Computed values

Si (space group Fd-3m), ordered alloy with Mg on 1 of 16 Si sites, neutral Si15Mg cell of symmetry F-43m, in shear on (111) along [11-2], other stresses relaxed / r2SCAN meta-GGA / E_strain at shear strain γ = 1.4%: 0.4 meV per atom / E_strain at shear strain γ = 3.5%: 2.5 meV per atom / E_strain at shear strain γ = 7%: 9.9 meV per atom / E_strain at shear strain γ = 10.5%: 22.6 meV per atom / E_strain at shear strain γ = 14%: 40.1 meV per atom / E_strain at shear strain γ = 17.5%: 61.7 meV per atom
one Mn atom on free-standing graphene with a single C vacancy, at 2% biaxial tension / rev-vdW-DF2 on r2SCAN+rVV10 geometries (remark: not checked against measurements) / through-plane migration barrier across the sheet from the landing site: 2.10 eV